DFT results

tetragonal Ta<sub>2</sub>VPtN (P4/mmm, no. 123) was studied in r2SCAN, where its resistivity times mean free path along worst axis equals 19.8 ×10⁻¹⁶ Ω m².